First-principles data

compound & space group & theory & energy relative to the P21/c ordering [meV per atom] \\
\hline
WAlO$_{4}$ & C2/m & PET-MAD-S 1.6 (machine-learned potential) & 17.82 \\